rock-salt HfN [Fm-3m], neutral B interstitial, 54-atom cell
functional: GGA-PBEsol
N(E) within ~0.4 eV of EF: 0.260 states/eV per atom

TaNbS₄ [P3̄m1, trigonal]
functional: LDA
N(E) within ~0.4 eV of EF: 0.473 states/eV per atom

LaMn2Ir2As12 [C2/m]
functional: GGA-PBE
N(E) within ~0.4 eV of EF: 0.272 states/eV per atom
spin polarization near EF: -72.18 %
highest spin magnetic moment among all atomic sites: 0.659 μB

TaWSSe₃ [P3m1, trigonal], sulfur-site bismuth (BiS), sublattice concentration 1/4
functional: LDA
N(E) within ~0.4 eV of EF: 0.358 states/eV per atom

Ta₄AlC₃ MAX phase, aluminum-site mercury (HgAl), x_Hg = 25%
functional: GGA-PBE
N(E) within ~0.4 eV of EF: 0.291 states/eV per atom

Mg₂Sc [P6₃/mmc, hexagonal], magnesium-site cadmium (CdMg), sublattice concentration 1/16
functional: r²SCAN
N(E) within ~0.4 eV of EF: 0.960 states/eV per atom

Nb₄N₃ [Fmmm, orthorhombic]
functional: SCAN
N(E) within ~0.4 eV of EF: 0.353 states/eV per atom

Li2GaPTe [P4/mmm], Sn substituting for P, 1 in 5
functional: GGA-PBE
remark: doubtful
N(E) within ~0.4 eV of EF: 0.281 states/eV per atom

Be5Zr [P6/mmm], neutral B interstitial, 54-atom cell
functional: GGA-PBE
N(E) within ~0.4 eV of EF: 0.265 states/eV per atom

Sn [P6/mmm]
functional: GGA-PBE
N(E) within ~0.4 eV of EF: 0.506 states/eV per atom

VCo2NiSi2 [P21/m]
functional: GGA-PBEsol
N(E) within ~0.4 eV of EF: 0.864 states/eV per atom

HfZrTiSe6 [P3m1]
functional: LDA
N(E) within ~0.4 eV of EF: 0.242 states/eV per atom

B1 zinc telluride
functional: r²SCAN
N(E) within ~0.4 eV of EF: 0.367 states/eV per atom

CuAl7 [C2/m], Cd substituting for Al (site 1 of 4), 1 in 21
functional: PBE+D3
N(E) within ~0.4 eV of EF: 0.381 states/eV per atom

Hf3Zr2C2N3 [Cm], neutral Hf vacancy (site 3 of 3), 30-atom cell
functional: GGA-PBE
N(E) within ~0.4 eV of EF: 0.203 states/eV per atom

SrAl₄ [I4/mmm, tetragonal]
functional: GGA-PBE
N(E) within ~0.4 eV of EF: 0.288 states/eV per atom